Calculated properties

Compound	Symmetry	Case	Functional	Remark	Result
LiGeBiS3	P3m1	-	DFT (r2SCAN)	-	directionally averaged hole effective mass (harmonic mean) 1.088 mₑ; G_VRH 15.16 GPa; E_Hill 40.81 GPa; C11 94.27 GPa; C12 35.67 GPa
wurtzite-derived ZnTiN2	-	-	DFT (PBEsol)	-	directionally averaged hole effective mass (harmonic mean) 1.412 mₑ
WMoSSe3	Pm	uniaxial strain ∥ [010]: +0.8%	rev-vdW-DF2	-	directionally averaged hole effective mass (harmonic mean) 0.908 mₑ; elastic strain energy 0.662 meV per atom; uniaxial stress (tension positive) 1.422 GPa
RbAlSe2O8	P-3m1	at a pressure of 8 GPa	PBEsol+D3	doubtful	directionally averaged hole effective mass (harmonic mean) 2.399 mₑ